Computed values

When the Nb_{Zr}–F_{i} center in monoclinic zirconium dioxide (charge -1, spin 1/2, about C1 symmetry, nucleus: Zr with 7 O at 2.04 to 2.30 Å, 3.8 Å from the atom with the most spin) is calculated with DD-PBE0 on HSE06 geometries (remark: hardly checked against measurements for such a metal; the isotropic part is numerically unsure by about 3 MHz; the isotropic part lacks core polarization), the ⁹¹Zr Fermi contact term A_iso is -7.38 MHz.
We ran HSE06 on the W_{Hf}–V_{O} center in HZO (HfZrO4) (space group Pc, no. 7) (polar orthorhombic phase, Hf and Zr in alternate (001) planes, charge 0, spin 1, on the O site with 2 Hf and 2 Zr at a mean 2.19 Å, about C1 symmetry, nucleus: Zr with 6 O at 2.07 to 2.21 Å, 3.33 Å from the atom with the most spin) (remark: hardly checked against measurements for such a metal; the isotropic part is numerically unsure by about 3 MHz; the isotropic part lacks core polarization) and found that its ⁹¹Zr Fermi contact term A_iso is 14.6 MHz.